Crystal  Symmetry  Theory  Result
W2B  Pbcn  DFT (r2SCAN)  D(E) averaged from about 0.4 eV below to about 0.4 eV above EF 0.394 states/eV per atom
rhombohedral PbTlSeBr  R3m, No. 160  MVS  CBM effective mass 0.44 m_e